Computed values

| Formula | Space group | Case | Method | QTAIM charge of a single Si atom 3.8 Å away from the defect centre [e] | QTAIM charge of a single Si atom 4.2 Å away from the defect centre [e] |
|---|---|---|---|---|---|
| quartz (SiO$_2$) | P3$_2$21, trigonal | Na$_{i}$-C$_{Si}$ pair, net charge +1 e | r²SCAN | 3.25 | 3.26 |